BaGa4O7 (space group Pmn21), +0.5% biaxial strain in the (001) plane | DD-r2SCANH | theoretical smallest direct gap 6.114 eV